First-principles data

- MgTi2C (R-3m), (11-20) surface, 7.7 Å film: HSE06 computed band-gap energy 0.00 eV
- NbV3Mo2Si4 (Amm2): HSE06 computed band-gap energy 0.00 eV